First-principles data

With r²SCAN, we obtain for monoclinic RbTlPdF3Br (Pm, No. 6) ((001) plane strained biaxially by +1%) a longest distance from Rb to its first shell of neighbours of 2.932 Å and a strain normal to the (001) plane of -0.751 %.